Calculated properties

We ran GGA-PBEsol on V(F)⁰ (site 2 of 3) in sodium potassium fluoride Na₃K₂F₅ [R3̄m] (periodic cell with 30 atoms) and found that its calculated largest energy gap near the Fermi level is 4.897 eV and its calculated energy gap between occupied and unoccupied states is 0.000 eV.
When Mg₃La₃Tl₂Ga intermetallic [P6̄] is calculated with GGA-PBE, the V/N is 27.8 Å³ per atom.
When Sn(Al) (site 2 of 5) in NbTiAl₁₀ intermetallic [P312] (1 in every 30 substituted) is calculated with LDA (remark: doubtful: it includes the strain energy of another functional's geometry), the substitutional energy is 0.44 eV.
We ran GGA-PBE on Se substituting for As in In2PAs [R3m] (1 in 7) and found that its lattice parameter a is 4.316 angstrom, its c-axis lattice parameter is 21.11 angstrom, its mean dopant-site bond length (CN = 4) is 2.767 angstrom and its volume change per atom is 1.352 %.
We ran GGA-PBEsol on a neutral In-on-Sc antisite in AuCu3-type ScIn3 [Pm-3m] (32-atom cell, Sc-rich) and found that its energy of formation is 2.87 eV.
When Cd(In) in indium aluminum antimonide InAlSb₂ [R3m] (1 in every 7 substituted) is calculated with vdW-DF-C09 (remark: doubtful: it includes the strain energy of another functional's geometry), the substitutional energy is 0.58 eV.
When As1 Ga2 In2 N3 [Pm] is calculated with PET-MAD-S 1.6 (machine-learned potential), the heat of formation is -0.14 eV atom⁻¹.
When the (101̄0) facet of tantalum niobium carbide TaNb₂C₃ [P3̄m1] (5.4-Å-thick slab) is calculated with GGA-PBE (remark: doubtful: it includes the strain energy of another functional's geometry), the surface formation energy is 3.20 J/m².
We ran GGA-PBE on the tantalum nickel silicide Ta₆Ni₁₆Si₇ [Fm3̄m] (remark: doubtful: it includes the strain energy of another functional's geometry) and found that its heat of formation is -0.59 eV atom⁻¹.
When HfTi2Ta2NbN6 [Pmm2] is calculated with LDA, the mean density of states in a window of roughly ±0.4 eV centred on EF is 0.419 states/eV per atom.
Experiment gives SnSe2 (trigonal, P-3m1) an electron mass of 0.4 m_e. We ran GGA-PBEsol on tin diselenide [Fdd2] and found that its electron effective mass is 0.16 m0.
When Y(Zr) in HZO [Pban] (1 in every 4 substituted) is calculated with GGA-PBEsol, the substitutional energy is 2.16 eV.